Computed values

Cr8Ru (space group I4/mmm), neutral Cr vacancy (14-fold site), 27-atom cell, Ru-rich by HSE06 (remark: doubtful: it includes the strain energy of another functional's geometry) -> energy of formation 2.72 eV
Ni2Se3 (space group R-3c) by r2SCAN+rVV10 -> formation energy from the elements -0.32 eV/atom
HfMnIr₂Co₂Al₂ (space group P4̄m2, no. 115) by PBEsol -> DOS within ~0.4 eV of EF 0.309 states/eV per atom, spin polarization P close to the Fermi level 43.62 %, largest local spin magnetic moment μ_spin 3.087 μB
ordered PtS₁.₅Se₀.₅, two-dimensional crystal by PBEsol -> ionization energy 6.06 eV
Ni2Si (space group Fm-3m), (111) surface, 6.1 Å film by vdW-DF3-opt1 -> work function Φ 4.69 eV; vs observed: Ni2Si (Pnma): work function = 4.94 eV
NbRh8 (space group I4/mmm), (100) surface, 8.1 Å film by HSE06 (remark: doubtful: it includes the strain energy of another functional's geometry) -> γ_surf 2.61 J/m²
SrCaRhGa (space group R3m) by HSE06 -> DOS within ~0.2 eV of EF 0.583 states/eV per atom
ZrO₂, (110) surface slab, thickness ≈ 7 Å, Sn substituted for the outermost Zr by WC -> ionization energy 6.87 eV
La2AlSi (space group P21/m) by PBEsol -> formation energy from the elements -0.58 eV/atom
FrCrSe₂ (space group R3m, no. 160) by HSE12s -> harmonic mean of the directional hole effective masses 0.507 m_0, largest local spin magnetic moment μ_spin 3.318 μB
MgPd7Sb2As2 (space group C2/m), (001) surface, 15.0 Å film by r2SCAN -> DOS within ~0.2 eV of EF 0.467 states/eV per atom
ZrPtSSe3 (space group Pm), sheet, 1 layer by rVV10 -> cleavage energy 0.45 J/m²
Ti2GaC MAX phase (space group P63/mmc), W substituting for Ga, 1 in 8 by SevenNet-l3i5 (machine-learned potential) -> substitution energy E_sub 2.43 eV
K₃InBr₄ (space group I4/mmm, no. 139), (100) face, 9.8 Å thick by HSE03 -> calculated minimum direct energy gap 3.292 eV
Mg₂RhIn₃ (space group Pmma, no. 51), neutral interstitial H atom, supercell of 24 atoms by r2SCAN -> maximum displacement of a host atom from its unrelaxed position 0.062 Å
TiAu₈ (space group I4/mmm, no. 139), Cu atom occupying an Au lattice site (next to 11 Au and 1 Ti), 1 out of 24 by HSE06 -> DOS within ~0.4 eV of EF 0.478 states/eV per atom